Computed values

Ca2 La1 O6 Ru1 (No. 148) by PBEsol+SOC => largest local spin magnetic moment μ_spin 1.951 Bohr magnetons, maximum magnitude of the site-projected orbital moment 0.032 Bohr magnetons